First-principles data

| Formula | Case | Theory | Remark | Shortest bond from adsorbate Cl to surface Ru [Å] |
|---|---|---|---|---|
| SOCl<sub>2</sub>/RuAl(110), clean surface | not dissociated, surface concentration 1.00E14 cm-2 | rev-vdW-DF2 | partly dissociated, with a bond stretched by over 18%; at best metastable, as a reacted form is lower in r2SCAN+rVV10 | 2.38 |
| SiCl<sub>4</sub> on the 0.25 ML hcp-O (2×2) precovered Ru(0001) surface | not dissociated, surface concentration 0.99E14 cm-2 | rev-vdW-DF2 | at best metastable, as a reacted form is lower in r2SCAN+rVV10 | 2.62 |